DFT results

Q: What does DFT-r2SCAN give for Pd6PtSi in No. 148?
A: The mean interband ε2 from 800 to 2500 nm is 50.

Q: What does r2SCAN+U give for MnSbPoO6 in No. 9?
A: The magnetisation is 0.41 T.